DFT results

HSE06//r²SCAN+rVV10 gives reconstructed SrO-terminated tetragonal SrTiO₃(001) after hydroxylation, with bridging OH on two Sr and lattice OH, carrying 1.7 adsorbed HCl per nm² (1.21 nm² cell) (remark: a rebuilt layer, which a real surface needn't reach) a shift of the vacuum level from the unmodified surface (against the potential deep in the slab) of 0.99 eV.
r2SCAN meta-GGA gives a near-interface Ge dangling bond with two Si and one Ge back-bonds at SiO₂ on strain-relaxed Si₀.₇₅Ge₀.₂₅(001) (0.9 Å into the Si0.75Ge0.25 from interface 1, total charge 0, reaction: Ge• + NH3 → Ge-NH2 + H) (remark: one path at one site in one model; the bonds that change differ from those named; the released atom ends up bonded, not free; only H's modes are counted, with one too many at the saddle; not checked against measurements) a zero-point correction to the forward barrier (with hydrogen) of -0.224 eV, a zero-point correction to the forward barrier (with deuterium) of -0.159 eV, a zero-point correction to the reverse barrier (with hydrogen) of -0.057 eV, a zero-point correction to the reverse barrier (with deuterium) of -0.040 eV, a zero-point correction to the reaction energy (with hydrogen) of -0.167 eV and a zero-point correction to the reaction energy (with deuterium) of -0.118 eV.